Calculated properties

Within a mean-field microkinetic model on rev-vdW-DF2 (worse than guessing on published processes), thermal atomic layer deposition of Ru on Ru(10-11) using Ru(EtCp)2 and NH<sub>3</sub> (doses: 10 Pa for 2 s then 100 Pa for 10 s, with 5 s purges) (remark: this model missed its lab check; the model has no sink for the precursor's carbon, so any that stays limits growth; no growth of Ru, with solid C favoured; that may be false, as this functional puts deposition too far uphill) is found to have a net Ru growth per cycle (100 °C) of 0.00 atoms/nm², a net Ru growth per cycle (200 °C) of 0.00 atoms/nm² and a net Ru growth per cycle (300 °C) of 0.019 atoms/nm².